Computed values

Task: estimate the r2SCAN meta-GGA result for Al substituting for Cu at the metastable form of the coincidence interface of Al-terminated θ-CuAl2(001) with N-terminated WC-type TaN(0001) (substituting on the most open Cu site, one antisite atom per 1.08 nm², matched at 3:15 surface cells, rotated by 15°, TaN strained by 0.1% and -3.7%) (remark: not checked against measurements; an idealized interface, with no sites tried inside the TaN; the clean interface may be only metastable; a lower structure may exist).
Answer: segregation energy relative to a substitutional site in bulk CuAl2 (negative = favorable segregation) -0.90 eV

Task: estimate the r2SCAN meta-GGA result for substitutional Ti on Cu sites at the (101)[010] symmetric tilt grain boundary of θ-phase CuAl2 (solute in place of a boundary-plane Cu atom, 1 per 0.92 nm²) (remark: not checked against measurements; a lower structure of the clean boundary exists).
Answer: segregation energy relative to a substitutional site in bulk CuAl2 (negative = favorable segregation) -0.26 eV